First-principles data

1. MoZrSeTe3 (space group P3m1, #156), substitutional Sb on the Te site (site 3 of 3), substitution level 1/12: LDA density of states within about 0.4 eV of the Fermi level 0.474 states/eV per atom
2. In8Mg (space group I4/mmm, #139): HSE06 (remark: doubtful) density of states within about 0.4 eV of the Fermi level 0.418 states/eV per atom
3. Al2HfSr3O9 (space group P-3m1, #164), substitutional Ga on the Al site, dopant: Ga, 25%: HSE06 density of states within about 0.4 eV of the Fermi level 0.425 states/eV per atom
4. Al2TaHf3C2 (space group P3m1, #156): LDA density of states within about 0.4 eV of the Fermi level 0.340 states/eV per atom
5. FeSi-type AlPd, substitutional Au on the Pd site, substitution level 1/16: TM density of states within about 0.4 eV of the Fermi level 0.220 states/eV per atom
6. AlGa2In3N3As3 (space group Cm, #8): BLYP density of states within about 0.4 eV of the Fermi level 0.136 states/eV per atom
7. ordered Sc2Te0.5Se0.5 (space group P21/m, #11): BEEF-vdW density of states within about 0.4 eV of the Fermi level 1.004 states/eV per atom
8. V7Ge (space group I4/mmm): HSE06 density of states within about 0.4 eV of the Fermi level 0.828 states/eV per atom
9. GaCo2Sc3 (space group P4/mmm, #123): HSE06 density of states within about 0.4 eV of the Fermi level 0.321 states/eV per atom, spin polarisation near the Fermi level 27.59 %, largest spin moment on one atom 1.518 μB
10. InTi2N MAX phase, substitutional Gd on the In site, substitution level 1/8: HSE06 (remark: doubtful: the cells may be in different spin or electronic states, so their differences needn't come from the stated change) density of states within about 0.4 eV of the Fermi level 0.374 states/eV per atom
11. full-Heusler InNi2Sc: HSE06 density of states within about 0.4 eV of the Fermi level 0.463 states/eV per atom
12. Ga2Ba5Sb (space group Fmmm, #69), substitutional Sr on the Ba site (4-fold site), substitution level 1/20: PBEsol density of states within about 0.4 eV of the Fermi level 0.943 states/eV per atom
13. Pt3ZrMg2 (space group P4/mmm, #123), neutral Pt-site vacancy (next to 4 Mg, 4 Pt and 4 Zr), supercell of 24 atoms: revTPSS density of states within about 0.4 eV of the Fermi level 0.535 states/eV per atom
14. Co2MnSi (space group P4/mmm, #123): r2SCAN+rVV10 density of states within about 0.4 eV of the Fermi level 0.310 states/eV per atom, spin polarisation near the Fermi level 90.28 %, largest spin moment on one atom 3.148 μB [measured: Co2MnSi (Heusler, Fm-3m): ordered moment = 3.57 μB (for Mn)]
15. PdRh3Ba2Sb4 (space group P-4m2, #115), neutral Sb antisite on the Rh site (5-fold site), supercell of 30 atoms: rMS-RPBEl density of states within about 0.4 eV of the Fermi level 0.563 states/eV per atom
16. O3-sodium titanium disulfide (space group R-3m, #166), neutral interstitial Na, supercell of 28 atoms: HISS density of states within about 0.4 eV of the Fermi level 0.132 states/eV per atom
17. Cu8AgSe6 (space group R-3, #148), substitutional I on the Se site, substitution level 1/12: r²SCAN density of states within about 0.4 eV of the Fermi level 0.506 states/eV per atom
18. InScTe2 (space group R3m, #160): HSE12s (remark: doubtful: the average over energy may be far from the value at the Fermi level itself, and can even change the other way) density of states within about 0.4 eV of the Fermi level 0.176 states/eV per atom
19. Ta4Ti3SiC4 (space group P3m1, #156), neutral Si antisite on the C site (site 2 of 4), supercell of 48 atoms: r²SCAN density of states within about 0.4 eV of the Fermi level 0.461 states/eV per atom
20. Zr3O2 (space group R-3c, #167): SCAN density of states within about 0.4 eV of the Fermi level 0.265 states/eV per atom
21. NiAs-type CuSn, substitutional In on the Sn site, dopant: In, 25%: HSE06 density of states within about 0.4 eV of the Fermi level 0.257 states/eV per atom
22. ordered Ba0.5Ca0.5ZnGa (space group P-3m1, #164), substitutional Cd on the Ga site, substitution level 1/8: PBEsol density of states within about 0.4 eV of the Fermi level 0.547 states/eV per atom
23. TiFeSi (space group Pnma): r2SCAN+rVV10 density of states within about 0.4 eV of the Fermi level 0.399 states/eV per atom
24. PdPt3CaB (space group P6/mmm, #191): r²SCAN density of states within about 0.4 eV of the Fermi level 0.429 states/eV per atom